Computed values

HSE06+SOC gives electrons in the conduction band of antipolar orthorhombic HfO$_2$ a Seebeck coefficient S at T = 600 K and doping concentration 1e+18 cm⁻³ of -717 μV K⁻¹, a Seebeck coefficient S at T = 600 K and doping concentration 1e+19 cm⁻³ of -519 μV K⁻¹, a Seebeck coefficient S at T = 600 K and doping concentration 1e+20 cm⁻³ of -321 μV K⁻¹ and a Seebeck coefficient S at T = 600 K and doping concentration 1e+21 cm⁻³ of -135 μV K⁻¹.
HSE06+SOC gives valence-band holes in CuP$_{10}$ [P$\bar{1}$] a Seebeck coefficient S at T = 600 K and doping concentration 1e+18 cm⁻³ of 662 μV K⁻¹, a Seebeck coefficient S at T = 600 K and doping concentration 1e+19 cm⁻³ of 463 μV K⁻¹, a Seebeck coefficient S at T = 600 K and doping concentration 1e+20 cm⁻³ of 264 μV K⁻¹ and a Seebeck coefficient S at T = 600 K and doping concentration 1e+21 cm⁻³ of 59 μV K⁻¹.
HSE06+SOC predicts that valence-band holes in Se$_5$Ti [Cmcm] has a Seebeck coefficient S at T = 600 K and doping concentration 1e+18 cm⁻³ of -18 μV K⁻¹, a Seebeck coefficient S at T = 600 K and doping concentration 1e+19 cm⁻³ of 97 μV K⁻¹ and a Seebeck coefficient S at T = 600 K and doping concentration 1e+20 cm⁻³ of 73 μV K⁻¹.
HSE06+SOC gives electrons in the conduction band of FNa$_5$O$_{16}$Si$_4$Y$_4$ [I$\bar{4}$] a Seebeck coefficient S at T = 600 K and doping concentration 1e+18 cm⁻³ of -497 μV K⁻¹, a Seebeck coefficient S at T = 600 K and doping concentration 1e+19 cm⁻³ of -302 μV K⁻¹ and a Seebeck coefficient S at T = 600 K and doping concentration 1e+20 cm⁻³ of -127 μV K⁻¹.
HSE06+SOC predicts that valence-band holes in CdCu$_2$GeS$_2$Te$_2$ [Fmm2] has a Seebeck coefficient S at T = 600 K and doping concentration 1e+18 cm⁻³ of 597 μV K⁻¹, a Seebeck coefficient S at T = 600 K and doping concentration 1e+19 cm⁻³ of 404 μV K⁻¹, a Seebeck coefficient S at T = 600 K and doping concentration 1e+20 cm⁻³ of 234 μV K⁻¹ and a Seebeck coefficient S at T = 600 K and doping concentration 1e+21 cm⁻³ of 107 μV K⁻¹.
HSE06+SOC gives valence-band holes in Al$_2$S$_3$ [R$\bar{3}$c] a Seebeck coefficient S at T = 600 K and doping concentration 1e+18 cm⁻³ of 701 μV K⁻¹, a Seebeck coefficient S at T = 600 K and doping concentration 1e+19 cm⁻³ of 503 μV K⁻¹, a Seebeck coefficient S at T = 600 K and doping concentration 1e+20 cm⁻³ of 307 μV K⁻¹ and a Seebeck coefficient S at T = 600 K and doping concentration 1e+21 cm⁻³ of 134 μV K⁻¹.
HSE06+SOC gives electrons in CaMg2CrN4 [Pmn21] a Seebeck coefficient S at T = 600 K and doping concentration 1e+18 cm⁻³ of -784 μV K⁻¹, a Seebeck coefficient S at T = 600 K and doping concentration 1e+19 cm⁻³ of -585 μV K⁻¹, a Seebeck coefficient S at T = 600 K and doping concentration 1e+20 cm⁻³ of -387 μV K⁻¹ and a Seebeck coefficient S at T = 600 K and doping concentration 1e+21 cm⁻³ of -192 μV K⁻¹.
HSE06+SOC predicts that electrons in ZrOS [P213] has a Seebeck coefficient S at T = 600 K and doping concentration 1e+18 cm⁻³ of -734 μV K⁻¹, a Seebeck coefficient S at T = 600 K and doping concentration 1e+19 cm⁻³ of -536 μV K⁻¹, a Seebeck coefficient S at T = 600 K and doping concentration 1e+20 cm⁻³ of -339 μV K⁻¹ and a Seebeck coefficient S at T = 600 K and doping concentration 1e+21 cm⁻³ of -149 μV K⁻¹.